Computed values

freestanding monolayer h-BN, one impact of a neutral 15 eV Ar atom, incidence normal to the surface, impact site 0.1 Å from the uppermost B atom, passing 0.10 Å from B sitting at the top and 1.38 Å from N sitting at the top, target at 0 K, depths relative to the host's topmost atom, positive down; r²SCAN molecular dynamics (remark: one trajectory, not a mean); E_kin of the projectile at 1.3 fs: 15.03 eV; E_kin of the projectile at 8.9 fs: 14.90 eV; E_kin of the projectile at 16.6 fs: 13.67 eV; E_kin of the projectile at 26.2 fs: 6.99 eV; E_kin of the projectile at 29.8 fs: 3.52 eV; E_kin of the projectile at 61.9 fs: 0.73 eV
the product complex of the gas-phase reaction Hf(MeCp)2(CH3)2 + SiH(NH2)3 → HfH(MeCp)(CH3)2 + Si(NH2)3(cyclo[C(CH3)CHCHCHCH]), singlet; second reactant: a molecular model of a hydride on nitride; surface modeled: silicon nitride; ωB97X-D3(BJ); length of the Hf–C bond that is cleaved in the reaction: 4.50 Å; Hf-C Mayer bond order (bond broken by the reaction): 0.00; length of the Si–H bond that is cleaved in the reaction: 3.05 Å; Si-H Mayer bond order (bond broken by the reaction): 0.00; Hf–H distance (bond formed in the reaction): 1.92 Å; Mayer bond index of the Hf-H bond that the reaction creates: 0.98